Ir [Fm-3m], randomly placed interstitial C atoms, 12.0 per 100 lattice sites, atoms at rest, averaged over directions / r2SCAN + Kubo-Greenwood on PBEsol geometries (remark: not checked against measurements; spin-orbit coupling, which is left out, would probably raise it) / residual resistivity: 24.6 μΩ cm / residual resistivity per defect concentration: 2.0 μΩ cm per % of sites
Al substituting for Ni at the coincidence interface of NiAl(110) with bcc Ta(110), most stable site, one antisite atom per 0.70 nm², matched at 2:3 surface cells, rotated by 0°, Ta strained by 0.1% and 0.1% / r²SCAN (remark: an idealized interface, with no sites tried inside the Ta) / shortest Al-Al distance from the antisite atom: 2.59 Å / shortest Al-Ta distance from the antisite atom: 2.70 Å / shortest Al-Ni distance from the antisite atom: 2.84 Å / Bader charge of the Al antisite atom: 0.02 e / Voronoi volume of the Al antisite atom: 14.4 Å³